Calculated properties

Calculations on Au₃Ni on top of HfO₂ with r2SCAN with HSE06 band edges (remark: a learned potential made the glass; doubtful) yield a Schottky barrier to the valence band of 3.192 eV. With r2SCAN with HSE06 band edges, we obtain for largely disordered Cd₃Ir on top of ZrO₂, with 4.5 O/nm² at the interface (remark: a learned potential made the glass; doubtful) a Schottky barrier to the valence band of 3.006 eV. Calculations on crystalline Nb₃YN₄ on top of ZrO₂, with 4.5 O/nm² at the interface with r2SCAN with HSE06 band edges (remark: a learned potential made the glass; doubtful) yield a Schottky barrier to the valence band of 3.48 eV. Calculations on largely disordered Cu₃Sc on top of Al₂O₃ with r2SCAN with HSE06 band edges (remark: a learned potential made the glass; doubtful) yield a Schottky barrier to the valence band of 4.822 eV.